Calculated properties

## Ru2Cl3Br3 [Pm], -0.5% biaxial strain in the (001) plane
PBE+D3(BJ) results
lattice parameter a: 6.265 Å
b-axis lattice constant: 5.703 Å
cell parameter along the c axis: 10.89 Å
volumetric mass density: 4.679 g/cm^3
mean nearest-neighbour distance: 2.410 Å
distance from ruthenium to the closest atom in its first coordination shell: 2.358 Å